Computed values

HSE06 gives trigonal lithium hafnium chloride (P-31c) a computed electronic band gap of 5.43 eV.

r2SCAN gives monoclinic K2TlAcO4 (P2/m) a computed electronic band gap of 1.04 eV.

HSE06 gives monoclinic ordered InI0.2Br0.8 (C2/m) a computed electronic band gap of 1.26 eV.

HSE06 predicts that trigonal ordered Ba1.5Ca0.5GeO3 (P-3m1) has a computed electronic band gap of 3.00 eV.

r2SCAN gives tetragonal Nb3Ru4Cu (I4/mmm) a computed electronic band gap of 0.00 eV.

r2SCAN gives tetragonal CdGaAlS4 (I-4) a computed electronic band gap of 3.14 eV.

HSE06 gives monoclinic Na2TlReCl8 (P2/m) a computed electronic band gap of 0.85 eV.

HSE06 gives trigonal Cs3Cu2HgF9 (P-3m1) a computed electronic band gap of 3.00 eV.

r2SCAN gives rhombohedral BaPt2Al (R-3m) a computed electronic band gap of 0.00 eV.

HSE06 gives Bi2Ru2O7 (Fd-3m) a computed electronic band gap of 0.77 eV.

r2SCAN predicts that monoclinic CuZn2Ta2O8 (C2/c) has a computed electronic band gap of 0.85 eV.

HSE06 predicts that cubic Cs2KMoF6 (Fm-3m) has a computed electronic band gap of 4.40 eV.

HSE06 predicts that Li6BiP (R-3m) has a computed electronic band gap of 1.04 eV.

HSE06 predicts that PaU2PuAs4 (P2/m) has a computed electronic band gap of 0.00 eV.

HSE06 predicts that rhombohedral BiSbO3 (R-3) has a computed electronic band gap of 3.10 eV.

r2SCAN+rVV10 gives Ra5TeS4 (C2/m) a computed electronic band gap of 2.23 eV.